## TiNbCSi (space group R3m)
DFT (LDA) results
density of states within about 0.2 eV of the Fermi energy: 0.620 states/eV per atom
average Fermi velocity: 4.036 10⁵ m/s